r²SCAN+SOC gives neutral antisite Ag on the Pd sublattice (AgPd) (site 1 of 4) in tetragonal ScPd₉Ag₂ (P4/mmm) (24-atom cell) a density of states N(E) averaged over approximately EF ± 0.4 eV of 0.726 states/eV per atom. DFT-LDA predicts that a neutral Cu vacancy (VCu) (9-fold site) in orthorhombic YCu₂Zn (Pnma) (32-atom cell) has a density of states N(E) averaged over approximately EF ± 0.4 eV of 0.546 states/eV per atom. rVV10 gives substitutional Sb on the Mo site (SbMo) (site 2 of 2) in orthorhombic TiMo₂TaSe₈ (Pmm2) (1 in 8) a density of states N(E) averaged over approximately EF ± 0.4 eV of 0.544 states/eV per atom. r²SCAN+SOC gives monoclinic Hf₅TiN₆ (P2/m) a density of states N(E) averaged over approximately EF ± 0.4 eV of 0.324 states/eV per atom. HSE predicts that Pt2Ni3Sn4 (P3m1) has a density of states N(E) averaged over approximately EF ± 0.4 eV of 0.325 states/eV per atom. SCAN predicts that tetragonal MgPt₄Zn₂Ge (P4/mmm) has a density of states N(E) averaged over approximately EF ± 0.4 eV of 0.254 states/eV per atom. r²SCAN+D3(BJ) predicts that trigonal TaSnSSe₃ (P3m1) has a density of states N(E) averaged over approximately EF ± 0.4 eV of 0.315 states/eV per atom. r²SCAN predicts that the neutral O interstitial (Oᵢ) in tetragonal Ag₂CuSnS₄ (I4̄) (32-atom cell) has a density of states N(E) averaged over approximately EF ± 0.4 eV of 0.539 states/eV per atom. mBEEF predicts that the neutral O interstitial (Oᵢ) in monoclinic Cr₇Se₈ (C2/m) (30-atom cell) has a density of states N(E) averaged over approximately EF ± 0.4 eV of 0.445 states/eV per atom, a spin polarisation near the Fermi level of 3.79 %, a total spin magnetic moment of the cell of 7.063 Bohr magnetons and a highest spin magnetic moment among all atomic sites of 3.716 Bohr magnetons. v2-sregTM predicts that trigonal Y₃CuAl₃Si₂ (P31m) has a density of states N(E) averaged over approximately EF ± 0.4 eV of 0.412 states/eV per atom. r²SCAN predicts that Pt3Cu2In (C2/m) has a density of states N(E) averaged over approximately EF ± 0.4 eV of 0.372 states/eV per atom. r²SCAN+rVV10 predicts that Mn substituting for Ti in D019 Ti3In (P63/mmc) (1 in 18) (remark: doubtful: the cells may be in different spin or electronic states, so their differences needn't come from the stated change) has a density of states N(E) averaged over approximately EF ± 0.4 eV of 0.904 states/eV per atom. DFT-LDA predicts that triclinic La₆As₂P₃S (P1̄) has a density of states N(E) averaged over approximately EF ± 0.4 eV of 0.205 states/eV per atom. r²SCAN gives substitutional Mo on the Cr site (MoCr) in MoSi2-type Cr₂Al (10% Mo) a density of states N(E) averaged over approximately EF ± 0.4 eV of 0.706 states/eV per atom. r²SCAN gives neutral antisite Bi on the Te sublattice (BiTe) (site 3 of 3) in rhombohedral Sn₄BiTe₅ (R3̄m) (30-atom cell) a density of states N(E) averaged over approximately EF ± 0.4 eV of 0.391 states/eV per atom. r²SCAN+SOC gives monoclinic CaY₂Au₂CuIn₃ (Cm) a density of states N(E) averaged over approximately EF ± 0.4 eV of 0.431 states/eV per atom. r²SCAN+SOC predicts that a neutral Ga vacancy (VGa) (site 3 of 4) in triclinic Ga₂Al₂N₃As (P1) (32-atom cell) has a density of states N(E) averaged over approximately EF ± 0.4 eV of 0.123 states/eV per atom. r²SCAN+rVV10 predicts that a neutral In-on-Cu antisite in IrCuIn4 (P4/mmm) (24-atom cell) has a density of states N(E) averaged over approximately EF ± 0.4 eV of 0.396 states/eV per atom. DFT-LDA gives monoclinic Sn₅Ge₄Si (Cm) a density of states N(E) averaged over approximately EF ± 0.4 eV of 0.087 states/eV per atom. GGA-PBEsol predicts that substitutional Zn on the Pd site (ZnPd) (site 2 of 3) in orthorhombic Ba₂Pd₄InSn₃ (C222) (1 in 12) has a density of states N(E) averaged over approximately EF ± 0.4 eV of 0.575 states/eV per atom. r²SCAN+SOC predicts that a neutral Au vacancy (VAu) in hexagonal SrPd₃Au₂ (P6/mmm) (36-atom cell) has a density of states N(E) averaged over approximately EF ± 0.4 eV of 0.560 states/eV per atom. r²SCAN predicts that substitutional Ag on the Au site (AgAu) (5-fold site) in tetragonal La₂PdAu₃Ge₄ (P4mm) (1 in 12) has a density of states N(E) averaged over approximately EF ± 0.4 eV of 0.371 states/eV per atom. r²SCAN+D3(BJ)-ATM predicts that triclinic Sr₃CuSn₃ (P1̄) has a density of states N(E) averaged over approximately EF ± 0.4 eV of 0.310 states/eV per atom. rev-vdW-DF2 predicts that cubic HfPdCuGa (F4̄3m) has a density of states N(E) averaged over approximately EF ± 0.4 eV of 0.370 states/eV per atom. r²SCAN+SOC gives Ti substituting for Mo in MoFeGa (P-62m) (1 in 9) (remark: doubtful: the average over energy may be far from the value at the Fermi level itself, and can even change the other way) a density of states N(E) averaged over approximately EF ± 0.4 eV of 0.466 states/eV per atom. HSE gives a neutral As vacancy (VAs) (4-fold site) in trigonal Sr₃Cu₂Zn₂As₄ (P3̄m1) (33-atom cell) a density of states N(E) averaged over approximately EF ± 0.4 eV of 0.125 states/eV per atom. HSE predicts that neutral antisite Pd on the Sn sublattice (PdSn) in orthorhombic Cu₂PdSn (Pmn2₁) (32-atom cell) has a density of states N(E) averaged over approximately EF ± 0.4 eV of 0.287 states/eV per atom. HSE predicts that neutral antisite Au on the Ag sublattice (AuAg) in orthorhombic Au₆Ag₂Ge (Cmmm) (27-atom cell) (remark: doubtful: the cells may differ in a second way, such as a distortion that only some of them made, so their differences needn't come from the stated change) has a density of states N(E) averaged over approximately EF ± 0.4 eV of 0.248 states/eV per atom. HSE06+D3(BJ) gives N substituting for S (next to 2 Mo and 1 Nb) in NbMo3S3Se5 (Cm) (1 in 6) (remark: doubtful: the average over energy may be far from the value at the Fermi level itself, and can even change the other way) a density of states N(E) averaged over approximately EF ± 0.4 eV of 0.193 states/eV per atom. GGA-PBEsol gives a neutral Ca vacancy (VCa) in cubic Ca₃NTe (Pm3̄m) (40-atom cell) a density of states N(E) averaged over approximately EF ± 0.4 eV of 0.352 states/eV per atom. vdW-DF-cx gives Se substituting for Te (next to 3 Cu and 1 Sn) in Cu2SnTe3 (Cm) (1 in 15) a density of states N(E) averaged over approximately EF ± 0.4 eV of 0.230 states/eV per atom. GGA-PBEsol gives a neutral Au vacancy (next to 6 Ag, 3 Au and 3 Sn) in Au3Ag4Sn2 (C2/m) (36-atom cell) a density of states N(E) averaged over approximately EF ± 0.4 eV of 0.312 states/eV per atom.